Computed values

compound & case & method & remark & adsorption energy (negative if bound) [eV] \\
\hline
RuCp2 adsorbed on dried amorphous SiO2, with strained, exposed Si and 1.4 free OH per nm² & associative (non-dissociative) adsorption at 0.69 nm⁻² & HSE06-D3//r2SCAN+rVV10 & the same calculation in r2SCAN+rVV10 missed its lab check; one small patch, and a learned potential made the glass; the surface is metastable, as it has a lower form & -0.87 \\